DFT results

Task: estimate the HSE06 with spin-orbit coupling result for As8CdGa6Ge (F-43m, cubic).
Answer: HSE06+SOC band gap 0.00 eV and signed inversion gap at the HSE06 level (positive if normal, negative if inverted) -0.32 eV